Computed values

Within LDA, Ga substituting for Mn in In2MnGeO6 (R3) (1 of 4 replaced) (remark: doubtful: the moment doesn't fit the electron count, so bands are partly filled on this k-mesh) is found to have a net spin moment of the cell of 14.94 μB and a largest spin moment on one atom of 4.711 μB. A neutral Al vacancy (site 1 of 2) in Ga2AlP3 (Cm) (36-atom cell) was studied in MS1, where its net spin moment of the cell equals 3 μB and its largest spin moment on one atom equals 0.290 μB. A neutral Y vacancy defect (site 1 of 2) in yttrium scandium nitride YScN2 (Pmmm) (periodic cell with 24 atoms) was studied in LDA (remark: doubtful), where its net spin moment of the cell equals 0.411 μB and its largest spin moment on one atom equals 0.129 μB. Within optB88-vdW, neutral Fe on the Cl site (1-fold site) in FeCl4 (iron tetrachloride) (Cmmm) (periodic cell with 30 atoms) (remark: doubtful: the moment doesn't fit the electron count, so bands are partly filled on this k-mesh) is found to have a net spin moment of the cell of 3.893 μB and a largest spin moment on one atom of 3.726 μB. A neutral native Cs interstitial in cesium yttrium cadmium bromide CsYCdBr6 (P312) (periodic cell with 27 atoms) was studied in PBEsol, where its net spin moment of the cell equals 1 μB and its largest spin moment on one atom equals 0.384 μB. Within PBEsol, a neutral Co vacancy defect in CoCsC4O4 (I-4) (periodic cell with 40 atoms) is found to have a net spin moment of the cell of 1 μB and a largest spin moment on one atom of 0.038 μB. Within PBEsol, Mo substituting for U in cubic perovskite UKO3 (1 of 7 replaced) is found to have a net spin moment of the cell of 7 μB. Fe substituting for Ni (next to 4 Ir and 8 Ni) in IrNi6Cu intermetallic (P4/mmm) (1 of 24 replaced) was studied in BEEF-vdW (remark: doubtful), where its net spin moment of the cell equals 16.29 μB. Within v2-sregTM, Mn substituting for Co in Cr2Co (I4/mmm) (1 in 9) (remark: doubtful) is found to have a net spin moment of the cell of 2.387 μB. P substituting for S (site 2 of 4) in Cd3Mg2S4Se (Imm2) (1 of 20 replaced) was studied in PBEsol, where its net spin moment of the cell equals 1 μB and its largest spin moment on one atom equals 0.311 μB. Within r²SCAN+D3(BJ)-ATM, Zn substituting for Bi (site 2 of 2) in strontium bismuth oxide Sr2Bi2O5 (P21/m) (1 of 8 replaced) is found to have a net spin moment of the cell of 1 μB and a largest spin moment on one atom of 0.409 μB. Within r2SCAN, Si substituting for Se in wurtzite magnesium selenide (1 of 36 replaced) is found to have a net spin moment of the cell of 2 μB. Pb substituting for In (site 2 of 2) in Al3In3B2N8 (Cmm2) (1 of 6 replaced) was studied in LDA (remark: doubtful), where its net spin moment of the cell equals 0.490 μB and its largest spin moment on one atom equals 0.086 μB. Within r²SCAN+rVV10, neutral Au on the S site (site 3 of 4) in AuAsS4 (P-1) (periodic cell with 36 atoms) is found to have a net spin moment of the cell of 1 μB and a largest spin moment on one atom of 0.188 μB. Gd substituting for La in lanthanum copper oxide La2Cu2O5 (Pbam) (1 of 8 replaced) was studied in HSE12s (remark: doubtful), where its net spin moment of the cell equals 1 μB. A neutral At vacancy in Ca2SbAt (R-3m) (28-atom cell) was studied in TPSS, where its net spin moment of the cell equals 1 μB and its largest spin moment on one atom equals 0.014 μB.